DFT (PBEsol) run on Ta [Im-3m], interstitial Ta at the 1/2⟨111⟩ edge dislocation, Burgers vector 1/2⟨111⟩, line along ⟨112⟩, glide plane (110), one defect per 8.0 Å of line (remark: the same calculation in r2SCAN missed its lab check; may not be converged with the cell's size) finished: defect–dislocation binding energy, positive for attraction = 4.15 eV
HSE06 on r2SCAN geometries run on GaN (gallium nitride) [P6₃mc], Ni_i at a pure-edge threading dislocation with b = 1/3⟨11-20⟩, Burgers vector 1/3⟨11-20⟩, line along [0001], glide plane (1-100), core structure: 8 ring, one defect per 10.4 Å of line (remark: the same calculation in r2SCAN missed its lab check in Si; the clean core has a lower form, which was corrected for; the core shifts or is rebuilt, so it depends on the defects' spacing) finished: dislocation binding energy of the defect with charge +1, positive if attractive = 4.61 eV, dislocation binding energy of the defect with charge 0, positive if attractive = 4.95 eV
r2SCAN meta-GGA run on SiC [F4̄3m], Ti_Si substitutional defect at a 30° Shockley partial with C core, Burgers vector 1/6⟨112⟩, line along ⟨110⟩, glide plane (111), core structure: glide set, with its core atoms paired along the line, one defect per 12.3 Å of line (remark: this method missed its lab check in Si) finished: defect–dislocation interaction energy, attraction counted as positive, Fermi energy 0.49 eV above the valence band edge = 0.75 eV, defect–dislocation interaction energy, attraction counted as positive, Fermi energy 1.72 eV above the valence band edge = 0.75 eV
HSE06 on r2SCAN geometries run on Si [Fd-3m], interstitial Ar at the 90° Shockley partial, Burgers vector 1/6⟨112⟩, line along ⟨110⟩, glide plane (111), core structure: glide set, with the single-period reconstruction, one defect per 15.4 Å of line (remark: the same calculation in r2SCAN missed its lab check; the clean core has a lower form, which was corrected for) finished: defect–dislocation interaction energy, attraction counted as positive, Fermi energy 0.1 eV above the valence band edge = 2.72 eV, defect–dislocation interaction energy, attraction counted as positive, Fermi energy 0.98 eV above the valence band edge = 2.94 eV
r2SCAN meta-GGA run on GaP (gallium phosphide) [F4̄3m], Zn_i at the Ga-terminated core of the Lomer dislocation, Burgers vector 1/2⟨110⟩, line along ⟨110⟩, glide plane (001), core structure: 5/7 ring, one defect per 15.4 Å of line (remark: this method missed its lab check in Si; may be much too strong, as the cell's other dislocations add to the shear; the crystal between the cell's cores is strongly sheared) finished: binding energy to the dislocation (positive = attractive) for a mid-gap Fermi level, charge state 0 at the core and +2 in the bulk = 2.06 eV, dislocation binding energy of the defect with charge +2, positive if attractive = 1.74 eV, dislocation binding energy of the defect with charge +1, positive if attractive = 1.87 eV, dislocation binding energy of the defect with charge 0, positive if attractive = 2.12 eV
HSE06 on r2SCAN geometries run on Ge [Fd3̄m], As_Ge at the 90° Shockley partial, Burgers vector 1/6⟨112⟩, line along ⟨110⟩, glide plane (111), core structure: glide set, with the single-period reconstruction, one defect per 16.1 Å of line (remark: the same calculation in r2SCAN missed its lab check in Si; an electronic state is unsure) finished: binding energy to the dislocation (positive = attractive) for a mid-gap Fermi level, charge state -1 at the core and +1 in the bulk = 0.46 eV, dislocation binding energy of the defect with charge +1, positive if attractive = 0.24 eV
DFT (PBEsol) run on Au [Fm-3m], Ge on Au's site at the 1/2⟨110⟩ 60° dislocation, Burgers vector 1/2⟨110⟩, line along ⟨110⟩, glide plane (111), one defect per 8.7 Å of line (remark: the same calculation in r2SCAN missed its lab check in other metals) finished: defect–dislocation binding energy, positive for attraction = 0.16 eV
r2SCAN meta-GGA run on C [Fd3̄m], interstitial lithium atom at a 30° Shockley partial dislocation, Burgers vector 1/6⟨112⟩, line along ⟨110⟩, glide plane (111), core structure: glide set, with its core atoms paired along the line, one defect per 10.1 Å of line (remark: this method missed its lab check in Si) finished: dislocation binding energy of the defect with charge +1, positive if attractive = 2.80 eV
HSE06 on r2SCAN geometries run on GaAs [F-43m], Ga on As's site at the Ga core of the Lomer edge dislocation, Burgers vector 1/2⟨110⟩, line along ⟨110⟩, glide plane (001), core structure: 5/7 ring, one defect per 16.0 Å of line (remark: the same calculation in r2SCAN missed its lab check in Si; may be much too strong, as the cell's other dislocations add to the shear; the crystal between the cell's cores is strongly sheared) finished: binding energy to the dislocation, positive if they attract, Fermi level 47% of the way up the gap, charge 0 at the core and -1 in the bulk = 0.86 eV, dislocation binding energy of the defect with charge +1, positive if attractive = 1.37 eV, dislocation binding energy of the defect with charge 0, positive if attractive = 1.17 eV, dislocation binding energy of the defect with charge -1, positive if attractive = 0.86 eV
r2SCAN meta-GGA run on AlN [P63mc], Na on Al's site at the threading edge (a-type) dislocation, Burgers vector 1/3⟨11-20⟩, line along [0001], glide plane (1-100), core structure: 4 ring, one defect per 10.0 Å of line (remark: this method missed its lab check in Si; the clean core has a lower form, which was corrected for) finished: dislocation binding energy of the defect with charge -2, positive if attractive = 3.00 eV, dislocation binding energy of the defect with charge 0, positive if attractive = 3.29 eV, dislocation binding energy of the defect with charge -1, positive if attractive = 3.25 eV
r2SCAN on PBEsol geometries run on W [Im3̄m], Si replacing W at a ⟨100⟩ dislocation of edge character, b = ⟨100⟩, line direction ⟨011⟩, slip plane (011), defect spacing of 8.9 Å along the line (remark: this method missed its lab check) finished: defect–dislocation binding energy, positive for attraction = 2.51 eV
HSE06 on r2SCAN geometries run on ZnS [F-43m], Li on Zn's site at the S core of the 30° Shockley partial, Burgers vector 1/6⟨112⟩, line along ⟨110⟩, glide plane (111), core structure: glide set, unreconstructed, one defect per 15.2 Å of line (remark: the same calculation in r2SCAN missed its lab check in Si; the clean core has a lower form, which was corrected for; includes the potential of a charged line, which depends on the cell) finished: dislocation binding energy of the defect with charge -1, positive if attractive = -0.22 eV